Calculated properties

| compound | method | remark | upper-limit estimate of log10(k_∞ / s⁻¹) at T = 200 °C | upper-limit estimate of log10(k_∞ / s⁻¹) at T = 300 °C | upper-limit estimate of log10(k_∞ / s⁻¹) at T = 400 °C |
|---|---|---|---|---|---|
| gas-phase reaction AlH2(CF3) → AlH2 + CF3 | a collision-limit estimate on ωB97M(2)//PBE0-D3(BJ) | not checked against measurements | -19.7 | -13.3 | -8.7 |